Computed values

With PBEsol, we obtain for gadolinium at the neodymium position in C15 NdPt₂ (1 in 8) a substitution energy of -0.2 eV.